Simulation summary

r2SCAN run on Ag14GaSn (Amm2, #38), neutral Ag vacancy (site 5 of 7), cell size N_atoms = 32 finished: DOS near EF (about ±0.4 eV) = 0.291 states/eV per atom
r2SCAN run on VCo3Si5 (I-4m2) finished: DOS near EF (about ±0.4 eV) = 0.343 states/eV per atom
HSE06 run on A15 Mo3Pt (Pm-3n), Ag substituting for Pt, 1 in 8 finished: DOS near EF (about ±0.4 eV) = 0.763 states/eV per atom
PBEsol run on Mg3Rh3Ge (R-3m), Zn substituting for Mg, 1 in 12 finished: DOS near EF (about ±0.4 eV) = 0.226 states/eV per atom
HSE06 run on Ti2NbPd8 (P-1, #2), Cu atom occupying a Pd lattice site (site 1 of 4), 1 out of 24 finished: DOS near EF (about ±0.4 eV) = 0.400 states/eV per atom
HISS run on Pd2Cu (I4/mmm, #139), Ag atom occupying a Cu lattice site, 1 out of 9 (remark: doubtful) finished: DOS near EF (about ±0.4 eV) = 0.398 states/eV per atom
r2SCAN run on Cu2Cr3SbS8 (R-3m, #166), Fe atom occupying a Cu lattice site, 1 out of 4 finished: DOS near EF (about ±0.4 eV) = 0.179 states/eV per atom, spin polarisation in the vicinity of the Fermi level = -50.87 %, net spin magnetization integrated over the cell = 21.01 μB, largest on-site spin moment = 3.364 μB
SOGGA11 run on TiTaSi (P31m, #157), neutral Ta antisite on the Ti site, cell size N_atoms = 27 finished: DOS near EF (about ±0.4 eV) = 0.815 states/eV per atom
PBEsol run on Pd12Au3Sb (P4/mmm, #123), neutral Sb antisite on the Pd site (site 1 of 5), cell size N_atoms = 32 finished: DOS near EF (about ±0.4 eV) = 0.866 states/eV per atom
r²SCAN+D3(BJ) run on TiMo3S5Se3 (Cm, #8), neutral S antisite on the Mo site (site 2 of 3), cell size N_atoms = 24 finished: DOS near EF (about ±0.4 eV) = 0.361 states/eV per atom
r2SCAN run on Pd2Au (I4/mmm, #139) finished: DOS near EF (about ±0.4 eV) = 1.171 states/eV per atom
GAM run on Pd8Zn2P (P4/mmm, #123), neutral Zn vacancy, cell size N_atoms = 44 finished: DOS near EF (about ±0.4 eV) = 0.683 states/eV per atom
HSE06 run on Mg3Ag2Al7 (R-3m), neutral Mg vacancy (20-fold site), 48-atom cell finished: DOS near EF (about ±0.4 eV) = 0.302 states/eV per atom
PBEsol run on Mo2GaB (P63/mmc, #194), neutral Mo vacancy, cell size N_atoms = 32 finished: DOS near EF (about ±0.4 eV) = 0.455 states/eV per atom
HSE06 run on TaMoSe3Te (Pmm2, #25) finished: DOS near EF (about ±0.4 eV) = 0.432 states/eV per atom
optB88-vdW run on NbMoGe4 (C2/m, #12) finished: DOS near EF (about ±0.4 eV) = 0.334 states/eV per atom
TM run on Pt4InP (P4/mmm, #123), neutral P antisite on the In site, cell size N_atoms = 24 finished: DOS near EF (about ±0.4 eV) = 0.347 states/eV per atom
PBEsol run on Fe3Ga (Pm-3n), Si substituting for Ga, 1 in 8 finished: DOS near EF (about ±0.4 eV) = 0.748 states/eV per atom, spin polarisation in the vicinity of the Fermi level = -4.39 %, net spin magnetization integrated over the cell = 50.62 μB, largest on-site spin moment = 2.219 μB
HSE06 run on MgScCo4B4 (P4/mmm), neutral Mg vacancy, 40-atom cell finished: DOS near EF (about ±0.4 eV) = 0.234 states/eV per atom
r2SCAN run on ZrNi6Pt2 (Immm, #71) finished: DOS near EF (about ±0.4 eV) = 1.218 states/eV per atom, energy relative to the composition-weighted average of ZrPt8 and ZrNi8 in their I4/mmm forms = -22.41 meV/atom
r2SCAN run on HfNb2TiO8 (Imm2, #44) finished: DOS near EF (about ±0.4 eV) = 0.570 states/eV per atom
PBEsol run on UPt5 (F-43m, #216), Au atom occupying a Pt lattice site (6-fold site), 5% Au doping finished: DOS near EF (about ±0.4 eV) = 1.415 states/eV per atom, spin polarisation in the vicinity of the Fermi level = 52.36 %, net spin magnetization integrated over the cell = 2.807 μB, largest on-site spin moment = 0.907 μB
HSE06 run on TaMoRh3Co3 (P-6m2), neutral Rh-on-Co antisite, 24-atom cell finished: DOS near EF (about ±0.4 eV) = 0.359 states/eV per atom, spin polarisation in the vicinity of the Fermi level = -10.96 %, largest on-site spin moment = 1.980 μB
PBEsol run on Ti4SnPN2 (P-6m2, #187), Zr atom occupying a Ti lattice site (site 2 of 2), 1 out of 16 finished: DOS near EF (about ±0.4 eV) = 0.509 states/eV per atom
r2SCAN run on AgCuPS4 (I-4, #82) finished: DOS near EF (about ±0.4 eV) = 0.554 states/eV per atom
r²SCAN+rVV10 run on Rh4ZnGe2 (P4/mmm, #123), In atom occupying a Zn lattice site, 1 out of 4 finished: DOS near EF (about ±0.4 eV) = 0.316 states/eV per atom
BEEF-vdW run on VPd6Sb (P4/mmm, #123), neutral C interstitial, cell size N_atoms = 32 finished: DOS near EF (about ±0.4 eV) = 0.758 states/eV per atom, spin polarisation in the vicinity of the Fermi level = 36.27 %, net spin magnetization integrated over the cell = 5.713 μB, largest on-site spin moment = 1.636 μB
optPBE-vdW run on SrIrSi (P213, #198) finished: DOS near EF (about ±0.4 eV) = 0.591 states/eV per atom
r2SCAN run on HfZr2O (Pnna, #52), neutral O vacancy, cell size N_atoms = 32 finished: DOS near EF (about ±0.4 eV) = 0.550 states/eV per atom
MS1 run on Sr3Pt4Ga7 (P-1, #2), neutral Pt vacancy (5-fold site), cell size N_atoms = 28 finished: DOS near EF (about ±0.4 eV) = 0.426 states/eV per atom
v2-sregTM run on CaFeIrP2 (I-4m2, #119), neutral Ir vacancy, cell size N_atoms = 25 finished: DOS near EF (about ±0.4 eV) = 0.465 states/eV per atom
GFN1-xTB (tight binding) run on corundum-type Ti2O3 (R-3c, #167), Cu atom occupying a Ti lattice site, 1 out of 16 finished: DOS near EF (about ±0.4 eV) = 1.434 states/eV per atom